Simulation summary

compound	symmetry	case	method	remark	result	observed
tetragonal Cu1 Ga1 Pt2	P4/mmm, tetragonal	-	PET-OMat-S (machine-learned potential)	-	bulk modulus 186 GPa	-
Y4Ag3Zn	P4/mmm	(110) surface, 12.6 Å film	r2SCAN	-	work function φ 3.38 eV	-
monoclinic Ag1 F6 Fe1 K1	C2, monoclinic	(100) face, 5.9-Å-thick slab	optB88-vdW	-	E_vac − E_VBM 7.13 eV	-
monoclinic Al3 Ga1 N2 P2	Cm, monoclinic	(010) face, 8.6-Å-thick slab	PBEsol	-	CBM depth below vacuum 3.96 eV	-
rhombohedral Ba1 Ni3	R-3m, rhombohedral	(11-20) face, 8.1-Å-thick slab	LDA	-	DOS within ~0.2 eV of E_F 1.558 states/eV per atom	-
hexagonal Ba1 Cu1 Si1	P-6m2, hexagonal	(11-20) face, 6.2-Å-thick slab	r2SCAN	-	calculated electronic band gap 0.00 eV	-
hexagonal Cl2 Ni1	P63mc, hexagonal	two-dimensional (2D) nanosheet, layer count 1	rVV10	-	E_vac − E_VBM 6.82 eV	-
monoclinic Ag1 As2	P21/c, monoclinic	(001) face, 11.6-Å-thick slab	HSE06	-	E_vac − E_VBM 5.03 eV	-
Fe4Co5Ni7	P2/m	neutral Fe-on-Ni antisite (site 4 of 4), 32-atom cell, from the pure elements	MACE-MPA-0 (machine-learned potential)	-	defect formation energy 0.29 eV	-
Hg3Zn2SeTe4	Imm2	(010) surface, 6.6 Å film	HISS	-	CBM depth below vacuum 3.77 eV	-
tetragonal Co1 Pt1 Zr4	P4/mcc, tetragonal	(101) face, 8.3-Å-thick slab	HSE06	-	calculated electronic band gap 0.00 eV	-
InGaPSb	Pmm2	(100) surface, 14.7 Å film	PBEsol	-	CBM depth below vacuum 4.32 eV	-
tetragonal Mg1 Pd1 Ti1	P4/nmm, tetragonal	-	MS0	doubtful	DOS within ~0.4 eV of E_F 0.517 states/eV per atom	-
trigonal Al1 In3 N3 P1	P3m1, trigonal	lead at the indium position (Pb_In) (next to 4 N), sublattice concentration 1/12	PET-OMat-S (machine-learned potential)	-	energy of substitution 1.97 eV	-
Ca4PtAu	C2/c	(001) surface, 5.5 Å film	r2SCAN	-	average distance from each atom to its closest neighbor 2.834 Å; film thickness measured between the outermost atomic centers 3.656 Å; minimum nearest-neighbour distance 2.778 Å	-
perovskite InCrO3	-	(100) face, 10.7-Å-thick slab	HSE06	not the ground state	total magnetic moment per atom 0.60 μB/atom	-
1T-TiSe2	-	cobalt at the titanium position (Co_Ti), sublattice concentration 1/9	HSE06	doubtful: it includes the strain energy of another functional's geometry	energy of substitution 3.32 eV	-
trigonal Ag2 Ba1 Sr1 Zn2	P-3m1, trigonal	neutral zinc vacancy defect (Vac_Zn), 24 atoms/cell	PBEsol	-	DOS within ~0.4 eV of E_F 0.623 states/eV per atom	-
triclinic Ge3 S8 Si1	P1, triclinic	-	HSE06+D3(BJ)	doubtful: it includes the strain energy of another functional's geometry	E_form -0.57 eV/atom	-
orthorhombic Co2 Si3 Ti3	Cmcm, orthorhombic	-	MACE-MPA-0 (machine-learned potential)	-	bulk modulus 174 GPa	-
Sc4BBrCl4	C2/m	-	PET-OMAD-S (machine-learned potential)	-	volume per atom 20.6 Å³/atom	-
tetragonal Cu2 Mn1 Ni1	I-4m2, tetragonal	(100) face, 7.2-Å-thick slab	r2SCAN	-	average distance from each atom to its closest neighbor 2.473 Å; film thickness measured between the outermost atomic centers 5.615 Å; minimum nearest-neighbour distance 2.426 Å	-
trigonal Ga4 N1 P3	P3m1, trigonal	(11-20) face, 7.4-Å-thick slab	HSE06	-	calculated electronic band gap 2.29 eV	-
monoclinic Ca1 K2 O4 Sn1	P2/m, monoclinic	neutral tin vacancy defect (Vac_Sn), 32-atom host supercell, chemical potentials taken from the elemental phases	SevenNet-l3i5+D3(BJ) (machine-learned potential)	-	defect formation energy 9.56 eV	-
monoclinic Cd2 Hg1 Mg1 Te6 Zn2	Cm, monoclinic	-	HSE06	-	mass density 5.665 g/cm³; average distance from each atom to its closest neighbor 2.733 Å; cell length a 16.82 Å; lattice parameter b 4.518 Å; unit cell dimension c 10.79 Å; conventional-cell β 105.8 degrees	-
Sc4CSeS2	I4/mmm	-	HSE06	-	E_form -1.66 eV/atom	-
tetragonal O2 Si1	I-42d, tetragonal	lithium at the silicon position (Li_Si), with 12.5% lithium	HSE06	doubtful: the cell isn't fully relaxed	calculated largest energy gap near the Fermi level 4.486 eV; calculated occupied-unoccupied gap 0.374 eV; total magnetic moment per cell 3 μB; highest spin moment of any atom 0.568 μB	undoped O2 Si1 (hexagonal, P3121): band gap = 8.9 eV (direct)
tetragonal Pd6 Si1 Zn1	I4/mmm, tetragonal	(100) face, 6.1-Å-thick slab	HSE03	-	calculated electronic band gap 0.00 eV	-
Y5RuAg4	P4/mmm	(110) surface, 9.9 Å film	HSE06	-	calculated electronic band gap 0.00 eV	-
Mg4Pt2PdAu	R-3m	-	EAM (force field)	-	c11 204.0 GPa; c12 97.06 GPa; c13 66.37 GPa; c33 235.7 GPa; c44 23.99 GPa	-
double perovskite Ba2InSbO6	-	gallium at the indium position (Ga_In), sublattice concentration 1/4	HSE06	doubtful: it includes the strain energy of another functional's geometry	energy of substitution -0.08 eV	-
tetragonal B2 C1 Rh2 Y1	I4/mmm, tetragonal	(100) face, 3.7-Å-thick slab	HSEsol	-	calculated electronic band gap 0.00 eV	-